Calculated properties

[PBEsol+SOC] Mn4UP2(100) surface (space group P42/mnm, no. 136), 3.5 Å thin film (remark: doubtful): work function = 4.62 eV
[r²SCAN+rVV10] AlInSc2N4 (space group P4/mmm, no. 123), neutral missing In atom, 32-site supercell, all Δμ = 0 relative to the elemental phases (remark: doubtful: it includes the strain energy of another functional's geometry): ΔEf = 4.65 eV
[HSE06] BiAlSr2O6(100) surface (space group I4/m, no. 87), 8.3 Å thin film: calculated Eg (direct) = 1.727 eV
[MGGAC] Sc3Ru2NiSn3, (10-10) film, about 13 Å thick (on the ordered crystal's own axes): density of states within about 0.2 eV of the Fermi energy = 0.779 states/eV per atom